According to PET-OMat-S (machine-learned potential), Ti2CoPt2CuAl2 in P-4m2, no. 115 (remark: not the ground state) has a shear modulus (Hill average) of 30.24 GPa, a Young's modulus (Hill average) of 85.50 GPa, an elastic constant C11 of 259.7 GPa, an elastic constant C12 of 80.89 GPa, an elastic constant C13 of 156.2 GPa and an elastic constant C33 of 181.1 GPa. According to SevenNet-0 (machine-learned potential), Mg2Ta2O7 in C2/m, no. 12 has a shear modulus (Hill average) of 32.25 GPa, a Young's modulus (Hill average) of 87.28 GPa, a Poisson's ratio (Hill average) of 0.353, a longitudinal speed of sound in a polycrystal of 5.026 km/s, a transverse speed of sound in a polycrystal of 2.394 km/s and an elastic Debye temperature of 332.5 K. According to PET-MAD-S 1.6 (machine-learned potential), Pt4Cu3 in I4/mmm has a shear modulus (Hill average) of 74.59 GPa, a Young's modulus (Hill average) of 198.9 GPa, an elastic constant C11 of 321.1 GPa, an elastic constant C12 of 126.5 GPa, an elastic constant C13 of 163.9 GPa and an elastic constant C33 of 243.7 GPa. According to MACE-MPA-0 (machine-learned potential), Y2NiAl4Si2 in I4/mmm has a shear modulus (Hill average) of 60.16 GPa, a Young's modulus (Hill average) of 148.5 GPa, an elastic constant C11 of 165.8 GPa, an elastic constant C12 of 54.15 GPa, an elastic constant C13 of 52.67 GPa and an elastic constant C33 of 188.2 GPa. According to PBEsol, V3Co2Pt in P4/mmm, no. 123 (remark: doubtful) has a shear modulus (Hill average) of 105.5 GPa, a Young's modulus (Hill average) of 278.4 GPa, an elastic constant C33 of 395.5 GPa, a Poisson's ratio (Hill average) of 0.319, a longitudinal speed of sound in a polycrystal of 6.119 km/s and a transverse speed of sound in a polycrystal of 3.154 km/s. According to r2SCAN, rubidium lithium molybdate in P63, no. 173 (remark: doubtful: the cell is unstable against strain in DFT) has a shear modulus (Hill average) of 11.95 GPa, a Young's modulus (Hill average) of 31.32 GPa, an elastic constant C11 of 40.44 GPa, an elastic constant C12 of 19.10 GPa, an elastic constant C13 of 17.94 GPa and an elastic constant C33 of 60.23 GPa. At the Stillinger-Weber (force field) level, Zn3Hg3S4Te2 in P3m1, no. 156 shows a shear modulus (Hill average) of 24.18 GPa, a Young's modulus (Hill average) of 66.10 GPa, an elastic constant C11 of 123.7 GPa, an elastic constant C12 of 71.08 GPa, an elastic constant C13 of 62.72 GPa and an elastic constant C33 of 107.9 GPa. According to PBEsol, BeMnO2 in I-42d, no. 122 (at the lattice parameters of BeCdO2) has a shear modulus (Hill average) of 58.66 GPa, a Young's modulus (Hill average) of 149.0 GPa, an elastic constant C11 of 203.8 GPa, an elastic constant C12 of 68.51 GPa, an elastic constant C13 of 88.32 GPa and an elastic constant C33 of 112.1 GPa. At the MACE-MPA-0 (machine-learned potential) level, Pt5Co2Sn in I4/mmm (on the lattice of Ni5Co2Sn) shows a shear modulus (Hill average) of 200.6 GPa, a Young's modulus (Hill average) of 542.8 GPa, an elastic constant C11 of 825.3 GPa, an elastic constant C12 of 533.5 GPa, an elastic constant C13 of 514.3 GPa and an elastic constant C33 of 761.9 GPa. At the PET-MAD-S 1.6 (machine-learned potential) level, RbK4CuSb2 in R-3m, no. 166 shows a shear modulus (Hill average) of 8.84 GPa, a Young's modulus (Hill average) of 22.91 GPa, an elastic constant C11 of 34.73 GPa, an elastic constant C12 of 12.46 GPa, an elastic constant C13 of 5.92 GPa and an elastic constant C33 of 51.13 GPa. According to PET-OMat-S (machine-learned potential), Cr3Al2B2 in Cmmm (remark: not the ground state) has a shear modulus (Hill average) of 123.7 GPa, a Young's modulus (Hill average) of 303.8 GPa, a Poisson's ratio (Hill average) of 0.228, a longitudinal speed of sound in a polycrystal of 8.288 km/s, a transverse speed of sound in a polycrystal of 4.919 km/s and an elastic Debye temperature of 734.9 K. At the GAM level, Hg4STe3 in P3m1 shows a shear modulus (Hill average) of 9.64 GPa, a Young's modulus (Hill average) of 26.01 GPa, an elastic constant C11 of 40.17 GPa, an elastic constant C12 of 26.45 GPa, an elastic constant C13 of 17.34 GPa and an elastic constant C33 of 54.73 GPa. At the rigid-ion Morse (force field) level, Sr2Ti3O8 in C2/m, no. 12 shows a shear modulus (Hill average) of 35.05 GPa, a Young's modulus (Hill average) of 94.68 GPa, a Poisson's ratio (Hill average) of 0.351, a longitudinal speed of sound in a polycrystal of 6.089 km/s, a transverse speed of sound in a polycrystal of 2.919 km/s and an elastic Debye temperature of 406.6 K. At the PET-OMat-S (machine-learned potential) level, W6Ni7 in R-3m shows a shear modulus (Hill average) of 108.7 GPa, a Young's modulus (Hill average) of 285.4 GPa, an elastic constant C11 of 408.5 GPa, an elastic constant C12 of 189.8 GPa, an elastic constant C13 of 163.6 GPa and an elastic constant C33 of 432.6 GPa. At the rigid-ion Morse (force field) level, zirconium germanate in P21/c, no. 14 shows a shear modulus (Hill average) of 135.3 GPa, a Young's modulus (Hill average) of 346.8 GPa, a Poisson's ratio (Hill average) of 0.281, a longitudinal speed of sound in a polycrystal of 8.816 km/s, a transverse speed of sound in a polycrystal of 4.861 km/s and an elastic Debye temperature of 724.9 K. At the PET-OMat-S (machine-learned potential) level, MgScAg2 in P4/mmm, no. 123 shows a shear modulus (Hill average) of 25.40 GPa, a Young's modulus (Hill average) of 67.53 GPa, an elastic constant C11 of 81.14 GPa, an elastic constant C12 of 55.26 GPa, an elastic constant C13 of 58.81 GPa and an elastic constant C33 of 85.90 GPa. According to PET-OMat-S (machine-learned potential), RuRh4Si5 in Cmmm, no. 65 has a shear modulus (Hill average) of 44.88 GPa, a Young's modulus (Hill average) of 125.6 GPa, a Poisson's ratio (Hill average) of 0.399, a longitudinal speed of sound in a polycrystal of 5.674 km/s, a transverse speed of sound in a polycrystal of 2.326 km/s and an elastic Debye temperature of 332.7 K. According to PET-MAD-S 1.6+D3(BJ) (machine-learned potential), SrSiV2O8 in P-3m1, no. 164 has a shear modulus (Hill average) of 44.23 GPa, a Young's modulus (Hill average) of 114.5 GPa, a Poisson's ratio (Hill average) of 0.294, a longitudinal speed of sound in a polycrystal of 6.473 km/s, a transverse speed of sound in a polycrystal of 3.493 km/s and an elastic Debye temperature of 491.3 K. At the PET-OMat-S (machine-learned potential) level, Al3S4 in C2/m shows a shear modulus (Hill average) of 44.75 GPa, a Young's modulus (Hill average) of 108.5 GPa, a Poisson's ratio (Hill average) of 0.212, a longitudinal speed of sound in a polycrystal of 6.632 km/s, a transverse speed of sound in a polycrystal of 4.008 km/s and an elastic Debye temperature of 505.1 K. At the r2SCAN+rVV10 level, ordered Sn0.5Si1.5O3 in R3, no. 146 (at the lattice parameters of SnGe3O6) shows a shear modulus (Hill average) of 25.57 GPa, a Young's modulus (Hill average) of 61.37 GPa, an elastic constant C11 of 173.0 GPa, an elastic constant C12 of 63.48 GPa and an elastic constant C13 of -3.48 GPa. At the PET-OMat-S (machine-learned potential) level, Ti4CoNi3Ge4 in I-42m, no. 121 shows a shear modulus (Hill average) of 69.23 GPa, a Young's modulus (Hill average) of 179.2 GPa, an elastic constant C11 of 277.6 GPa, an elastic constant C12 of 20.10 GPa, an elastic constant C13 of 116.9 GPa and an elastic constant C33 of 262.3 GPa. According to PET-OMat-S (machine-learned potential), Co3Mn2Ru2Ni in P-4m2 has a shear modulus (Hill average) of 110.6 GPa, a Young's modulus (Hill average) of 254.8 GPa, an elastic constant C11 of 193.9 GPa, an elastic constant C12 of 70.94 GPa, an elastic constant C13 of 79.98 GPa and an elastic constant C33 of 260.0 GPa. According to Stillinger-Weber (force field), Cd4ZnS4Se in R3m, no. 160 has a shear modulus (Hill average) of 40.23 GPa, a Young's modulus (Hill average) of 99.78 GPa, an elastic constant C11 of 120.9 GPa, an elastic constant C12 of 36.92 GPa, an elastic constant C13 of 33.75 GPa and an elastic constant C33 of 125.1 GPa. At the LDA level, BaSrAgBi in F-43m, no. 216 shows a shear modulus (Hill average) of 19.99 GPa, a Young's modulus (Hill average) of 50.94 GPa, an elastic constant C11 of 66.31 GPa, an elastic constant C12 of 23.22 GPa, an elastic constant C44 of 19.02 GPa and a Poisson's ratio (Hill average) of 0.274.